First-principles data

| crystal | case | functional | remark | result |
|---|---|---|---|---|
| Ga-O bond cleavage by HF in aqueous solution in Ga(OH)$_2$(H$_2$O)-OSn(OH)$_3$ (a cluster model for In, Ga, Zn or Sn oxides such as IGZO or ITO) | extra explicit waters: 3, etchant: 1 M, path: new group binds to the metal first | ωB97M-V/SMD//B3LYP-D4 | this method missed its lab check; the metal has fewer neighbors than in many solids, so may react far more easily than its film; the metal may hold too few waters; ωB97M-V's barriers on metals are below measured ones; forms with a further bridge, which can be much lower, were left out | gas-phase electronic contribution to the activation free energy at 25 °C 62.5 kJ mol⁻¹; solvation contribution to the Gibbs free energy of activation (implicit solvent, 25 °C) -18.9 kJ mol⁻¹; vibrational zero-point term in the activation Gibbs energy at T = 25 °C -8.2 kJ mol⁻¹; thermal enthalpy contribution to ΔG‡ at 25 °C 0.0 kJ mol⁻¹; −TΔS‡ at 25 °C -1.2 kJ mol⁻¹ |
| inward diffusion of S at the Ru(0001) surface | 1.7 S atoms/nm², from its most stable site on the surface to that 2.15 to 4.3 Å deep | BEEF-vdW + harmonic transition-state theory on rescaled rev-vdW-DF2 geometries and vibrations | not checked against measurements; the saddle leads to a state with a displaced host atom | log₁₀ rate constant (s⁻¹) at 200 °C -56.3; log₁₀ rate constant (s⁻¹) at 300 °C -44.3; log₁₀ rate constant (s⁻¹) at 400 °C -35.9 |
| bare CoSi2(111), ending in a Si-Co-Si trilayer | ordered monolayer of the carboxylic acid C11H5F17O2 (R-COOH → RCOO* + ½ H2, R = 1H,1H,2H,2H-perfluorodecyl) | optB88-vdW on rev-vdW-DF2 geometries | not checked against measurements; a small difference, which magnifies errors | grafting energy per additional molecule between grafting densities of 2.34 and 2.73 nm⁻² (negative = favourable) -1.3 eV; grafting energy per additional molecule between grafting densities of 2.73 and 3.28 nm⁻² (negative = favourable) -3.3 eV |
| a-In–Ga–Zn–O with cation ratio In:Ga:Zn = 3:2:1 | Ga atom (neighbours O at 1.84, 1.85 and 1.87 Å; nearest metal In at 2.89 Å; 1.88 Å from the defect) with the most spin in its sphere at an O vacancy with one H 3.4 Å away (charge 0; as H on metal; the missing O was bonded to 2 In and 2 Ga; the metals nearest to the vacant site are Ga at 1.9 Å, In at 2.0 Å, Zn at 2.2 Å, Ga at 2.9 Å and Zn at 3.7 Å) | LAK on r²SCAN geometries | not checked against measurements; a learned potential made the glass; the isotropic part lacks core polarization; this form is never the stable one in HSE06 | ⁶⁹Ga isotropic HFC constant 1429 MHz; smallest-magnitude principal value of the ⁶⁹Ga hyperfine tensor 1369 MHz; ⁶⁹Ga HFC tensor principal value of intermediate magnitude 1371 MHz; largest-magnitude ⁶⁹Ga A-tensor principal component 1547 MHz |
| a-In–Ga–Zn–O with cation ratio In:Ga:Zn = 1:4:1 | Ga atom (bonded to 4 O; 3.21 Å from the defect) at interstitial H (charge -1; as a hydroxyl; nearest metals Zn at 2.4 Å, Ga at 2.5 Å, In at 2.6 Å, Zn at 2.7 Å and Zn at 2.7 Å) | r²SCAN | not checked against measurements; a learned potential made the glass; it may ionize in a larger cell; metals trap two of the electrons, and in HSE06 such forms are almost never as stable as charge +1; without the cell's charged background, about 0.2 eV higher per unit of positive charge; with the core hole its sign may differ | Ga 1s BE shift (initial state only) vs. mean Ga BE of the defect-free film -0.24 eV; initial-state Ga 1s core-level binding energy shift relative to the same atom in the defect-free structure -0.14 eV |
| amorphous HfO$_2$ surface with F at an areal density of 6.7 atoms/nm² | F atom (bonded to Hf of the surface) of reacted F2 (split into 2 × F (on Hf)), coverage 0.84 × 10¹⁴ cm⁻² | PBEsol ΔSCF on r²SCAN+rVV10 geometries | its lab check passed, but had no case like this; one small patch, and a learned potential made the glass; the surface is metastable, as it has a lower form; other products may be lower | F 1s binding energy (referenced to the vacuum level of the adsorbate-free surface, calibrated to one measured line) 689.19 eV |
| sinoite (disilicon dinitride oxide) | antimony replacing silicon (Sb$_{Si}$), net magnetization 1 μB (q = -2), 0 μB (q = -3), metastable geometry for q = -2 | DD-r²SCAN | one charge is never the lowest (negative U); the same atoms are lower as another defect; such values missed their lab check | PL band width W(0 K) for hole capture by the -3 state 0.57 eV |
| lone H adatom on the bare (010) face of NiSi (space group No. 62 in the Pnma setting, b shortest) | - | transition-state theory on RPBE with r²SCAN+rVV10's prefactor | the same calculation in r2SCAN+rVV10 missed its lab check on barriers; probably depends on the cell's size; the thin slab distorts; the surface is metastable, as it has a lower form | adatom hop rate per path along the second-easiest diffusion direction at 25 °C 27 s⁻¹; adatom hop rate per path along the second-easiest diffusion direction at 100 °C 6100 s⁻¹; adatom hop rate per path along the second-easiest diffusion direction at 250 °C 3e+06 s⁻¹; adatom hop rate per path along the second-easiest diffusion direction at 400 °C 9.4e+07 s⁻¹ |